Calculated properties

crystal, space group, functional, result
trigonal LiBe₄AlN₄, P3̄m1, r2SCAN, formation energy from the elements -1.18 eV per atom
trigonal K₂HfI₆(011̄2) surface, P3̄, rev-vdW-DF2, surface formation energy 0.14 J m-2